DFT results

| formula | system | functional | remark | result |
|---|---|---|---|---|
| freestanding (001)-oriented antipolar Pbca HfO2 thin film with a thickness of 6 cation layers | indexed on a 10.0 × 5.2 × 5.0 Å cell, bare, doped with 1 La for Hf and 1 interstitial H per 52 Å² cell, dopants in the middle layers | PBEsol on r2SCAN+rVV10 geometries | not checked against measurements; includes a rearrangement of a face | ΔE_sol (host + hexagonal La2O3 + H2O → doped host + monoclinic HfO2) 0.346 eV per La; absolute difference in vacuum-level step between the doped and undoped films 0.89 eV |
| the aqueous oxidation of the Si-As bond of SiH2(OH)-AsH2 (a cluster model of arsenic-doped silicon) by H2O2 with HF | 3 further explicit waters, etchant at 1 mol/L, its parts already together, an alternative to the lowest path found, multistep oxidation | LC-ωPBE-D3(BJ)/SMD//B3LYP-D4 | this method missed its lab check | activation free energy at 25 °C (largest rise from the reactants or any earlier minimum) 101.1 kJ mol⁻¹ |